Crystal & Case & Theory & Remark & NQCC C_Q for ¹⁷O [MHz] \\
\hline
amorphous 10:1:1 indium-gallium-zinc oxide & O atom (bonded to 4 In; to 3 In without the defect; 3.52 Å from the defect) at an O vacancy (charge 0; the missing O was bonded to 3 In; nearest metals In at 1.7 Å, In at 2.1 Å, In at 2.1 Å, In at 3.1 Å and In at 3.6 Å) & HSE06 on r2SCAN geometries & such values missed their lab check; a learned potential made the glass & 3.38 \\